r2SCAN+rVV10 gives Au<sub>2</sub>CaSb<sub>2</sub> [#11] a formation energy from the elements of -0.5 eV per atom. DFT-r2SCAN predicts that AgCa<sub>2</sub>Ge<sub>3</sub> [#69] has a formation energy from the elements of -0.5 eV per atom. DFT-r2SCAN predicts that MgHfNiCu [F-43m] has a formation energy from the elements of -0.2 eV per atom. DFT-r2SCAN predicts that ZnMoV<sub>2</sub> [#65] has a formation energy from the elements of 0.0 eV per atom.